tetragonal yttrium scandium arsenide YScAs (101) surface in P4/nmm, 10.8 Å thick film / DFT-HSE06 / E<sub>vac</sub> − E<sub>F</sub> 2.76 eV
MgPdAuZn intermetallic, (110) film, approximately 13 Å thick, with Cu on the outermost Au sites / BEEF-vdW / E<sub>vac</sub> − E<sub>F</sub> 4.36 eV
monoclinic zirconium vanadium telluride ZrV<sub>2</sub>Te<sub>6</sub> in C2/m, sheet, number of layers: 2 / DFT (LDA) / E<sub>vac</sub> − E<sub>F</sub> 5.13 eV
Sr6N2OF3 in C2/m, (010) surface, 11.1 Å film / MS1 / E<sub>vac</sub> − E<sub>F</sub> 2.80 eV